Calculations on tetragonal AgLa5S8 (#82) ((100)-plane biaxial strain: +1.6%) with HSE06 yield a calculated band-gap energy of 2.47 eV. With HSE06, we obtain for trigonal PbBeNa2P2 (#156) (-3% biaxial (0001) strain at constant perpendicular cell length) a calculated band-gap energy of 0.51 eV. Calculations on rhombohedral Sr2AsI (#166) with rev-vdW-DF2 yield a volume per atom of 35.8 A^3/atom. Calculations on trigonal MnCa2I6 (#162) (P = 2 GPa) with rev-vdW-DF2 yield a volume per atom of 34.2 A^3/atom. With rVV10, we obtain for orthorhombic FeCrH (#51) (+1.5% biaxial (100) strain at constant perpendicular cell length) a density of states within about 0.2 eV of the Fermi energy of 0.810 states/eV per atom. Calculations on Fe8Ag (I4/mmm) with PBEsol+DMFT yield a max. long-lived d moment (PM state) of 1.931 Bohr magnetons and a highest instantaneous on-site magnetic moment of the d electrons of 2.424 Bohr magnetons. With PBEsol, we obtain for cubic ordered Cd0.25Hg0.75S (#215) an enthalpy of formation of -0.28 eV/atom. With PET-OMat-S (machine-learned potential), we obtain for TaW2CN2 (P3m1) an enthalpy of formation of -0.48 eV/atom. Calculations on tetragonal VBAsO (#129) with r2SCAN yield a R at 589 nm of 36.91 %, a 589 nm refractive index of 3.258, an extinction coefficient at 589 nm of 1.589, a 193 nm refractive index of 1.672 and an extinction coefficient at 193 nm of 1.847. With SevenNet-0 (machine-learned potential), we obtain for tetragonal Al3MgBa (#119) a lowest ω_opt(Γ) (< 0 if imaginary) of 75.52 1/cm. Calculations on cubic Sc3MgO (#221) with SevenNet-0 (machine-learned potential) yield a lowest ω_opt(Γ) (< 0 if imaginary) of 179.6 1/cm. Calculations on tetragonal Mn5WSc4 (#123) (ferromagnetic (110) sheets with alternating magnetization) with PBEsol yield a calculated density of 7.067 g/cm3 and a mean nearest-neighbor separation of 2.665 Å. With HSE06, we obtain for monoclinic AlGaInSb3 (#8) (+3% strain applied along the [001] axis) (remark: without LO-TO splitting) a highest phonon wavenumber at q = 0 (without LO–TO splitting) of 312 1/cm. Calculations on tetragonal Al5CoPt4 (#123) with PBEsol yield a density of states within about 0.2 eV of the Fermi energy of 0.381 states/eV per atom, a spin polarisation near the Fermi level of 1.83 %, a shear modulus (VRH average) of 41.67 GPa, a Hill-averaged Young's modulus of 116.8 GPa, an elastic stiffness constant C11 of 208.2 GPa and an elastic stiffness constant C12 of 184.6 GPa. Calculations on monoclinic Pt2ZrSe6 (#12) with r²SCAN+D3(BJ) yield a CBM effective mass of 0.62 m_e. With rev-vdW-DF2, we obtain for monoclinic TaRbI6 (#12) a volume per atom of 41.7 A^3/atom. Calculations on covellite CuS (#194) with HSE12 yield a calculated band-gap energy of 0.00 eV. With optB88-vdW, we obtain for Y3PS2 (C2/m) (C2/m order) (remark: doubtful: it includes the strain energy of another functional's geometry) a total energy with respect to the Immm-ordered phase of 0.606 meV atom⁻¹. With HSE06, we obtain for tetragonal In3Fe (#136) (remark: doubtful: a missing or small moment may come from starting with too little spin, or none) an enthalpy of formation of 0.37 eV/atom. With rVV10, we obtain for monoclinic C3H5N5 (#14) (P = 2 GPa) a lowest ω_opt(Γ) (< 0 if imaginary) of 40.89 1/cm. Calculations on monoclinic Ti3PbO7 (#11) (-1% strain applied along the [100] axis) with r2SCAN yield a calculated band-gap energy of 2.35 eV. With PBEsol, we obtain for trigonal ordered Hg0.375Zn0.625S0.75Te0.25 (#156) a volume per atom of 23.6 A^3/atom. With PBEsol, we obtain for monoclinic Ti6C3S2 (#12) ((100)-plane biaxial strain: -1%) a density of states within about 0.4 eV of the Fermi energy of 0.489 states/eV per atom, a strain energy per atom of 2.365 meV atom⁻¹ and a direction-averaged in-plane stress σ_ip (positive for tension) of -3.010 GPa. With r2SCAN, we obtain for rhombohedral RhRbS2 (#160) an elastic stiffness constant C13 of 39.35 GPa, an elastic stiffness constant C33 of 107.9 GPa, an elastic stiffness constant C44 of 32.71 GPa, a ν_VRH of 0.273, a polycrystalline longitudinal sound velocity of 4.944 km s⁻¹ and a polycrystalline shear wave velocity of 2.762 km s⁻¹.